First-principles data

Na$_2$MnCl$_4$ in Pbam, (101) surface plane | r2SCAN | surface formation energy 0.25 J m⁻²
CuAl2-type Ta2Ni in I4/mcm, (310) surface, no spin | r2SCAN | surface formation energy 3.02 J m⁻²
Hf$_2$CuGe$_2$ in P4/mbm, (210) surface plane | r2SCAN | surface formation energy 1.53 J m⁻²
orthorhombic WF$_6$, (021) surface plane | r2SCAN+rVV10 | surface formation energy 0.14 J m⁻²
AgCdAlTe$_3$ in C222$_1$, (100) surface plane | r2SCAN | surface formation energy 0.31 J m⁻²
Mn$_2$FeB$_2$ in P4/mbm, (221) surface plane | r2SCAN | surface formation energy 2.90 J m⁻²
NiGa5 in I4/mcm, (001) surface, no spin | PBEsol | surface formation energy 0.96 J m⁻²
Sr$_3$CaN$_2$Cl$_2$ in Cm, (101) surface plane | r2SCAN | surface formation energy 0.50 J m⁻²